Computed values

Q: What does r2SCAN+U give for triclinic MnRuF5 [P-1, No. 2]?
A: The ρ_calc is 4.38 g/cm3.

Q: What does DFT (r2SCAN) give for hexagonal ZrNbMoMn3 [P63mc, No. 186]?
A: The ρ_calc is 7.77 g/cm3, the energy above the convex hull of competing phases is 67 meV per atom, the E_coh is 4.64 eV/atom and the D(E_F) is 0.86 per eV per atom.

Q: What does DFT (r2SCAN) give for CsBeVS3 [R3m]?
A: The ρ_calc is 3.95 g/cm3, the energy above the convex hull of competing phases is 157 meV per atom, the E_coh is 4.19 eV/atom and the D(E_F) is 0.11 per eV per atom.

Task: estimate the r2SCAN+rVV10 result for trigonal ordered CuSe0.2S0.8 [P-3m1, No. 164].
Answer: ρ_calc 5.07 g/cm3, energy above the convex hull of competing phases 9 meV per atom, E_coh 3.83 eV/atom and D(E_F) 0.55 per eV per atom

Task: estimate the DFT (r2SCAN) result for orthorhombic YScAl2O6 [Pmn21, No. 31].
Answer: ρ_calc 4.83 g/cm3, energy above the convex hull of competing phases 37 meV per atom and E_coh 6.83 eV/atom

Task: estimate the DFT (r2SCAN) result for tetragonal Mg2Ti3 [I4/mmm, No. 139].
Answer: ρ_calc 3.35 g/cm3, energy above the convex hull of competing phases 46 meV per atom, E_coh 3.45 eV/atom and D(E_F) 0.69 per eV per atom

Q: What does r2SCAN+rVV10 give for orthorhombic LaNiCu2 [Pmma, No. 51]?
A: The ρ_calc is 8.01 g/cm3, the energy above the convex hull of competing phases is 18 meV per atom, the E_coh is 4.53 eV/atom and the D(E_F) is 0.60 per eV per atom.

Q: What does r2SCAN+U give for monoclinic MgZn4VO6 [C2/m, No. 12]?
A: The ρ_calc is 6.14 g/cm3 and the energy above the convex hull of competing phases is 123 meV per atom.

Task: estimate the r2SCAN+rVV10 result for orthorhombic Y3AlSb4 [Amm2, No. 38].
Answer: ρ_calc 5.36 g/cm3, energy above the convex hull of competing phases 171 meV per atom, E_coh 4.44 eV/atom and D(E_F) 0.22 per eV per atom

Q: What does DFT (r2SCAN) give for rhombohedral MgAl3SbO8 [R-3m, No. 166]?
A: The ρ_calc is 4.34 g/cm3, the energy above the convex hull of competing phases is 232 meV per atom and the E_coh is 5.50 eV/atom.

Q: What does DFT (r2SCAN) give for Fe3Pd [Pm-3n]?
A: The ρ_calc is 8.71 g/cm3, the energy above the convex hull of competing phases is 64 meV per atom, the E_coh is 4.53 eV/atom and the D(E_F) is 0.60 per eV per atom.

Task: estimate the r2SCAN+rVV10 result for Sn2VO4F [Pbca].
Answer: ρ_calc 5.74 g/cm3, energy above the convex hull of competing phases 35 meV per atom and E_coh 5.21 eV/atom